| Crystal | Symmetry | Theory | Result |
|---|---|---|---|
| orthorhombic CsMnPO₄ | Pna2₁, no. 33 | HSE | calculated Eg^dir 5.02 eV |
| orthorhombic MgCd₂S₃ | Immm, no. 71 | r2SCAN+rVV10 | net magnetic moment μ 0.00 Bohr magnetons per atom |
| cubic MoSI | F-43m, no. 216 | r2SCAN+rVV10 | largest principal effective mass of holes 5.69 m0; density of states effective mass of holes mdh 9.79 m0; separation ΔE between the top valence band and the next lower band at the hole band edge 0.00 eV; smallest separation ΔE_min to the next band for near-edge hole states 0.00 eV |
| trigonal La₂NH₃ | P-3m1, no. 164 | HSEsol | net magnetic moment μ 0.00 Bohr magnetons per atom |